Computed values

formula  symmetry  case  method  volume [Å³/atom]
SrCaSn₂S₄  P2/m, no. 10  -  vdW-DF2  27.5
delafossite PtCoO₂  -  P = 5 GPa  SevenNet-l3i5 (machine-learned potential)  10.4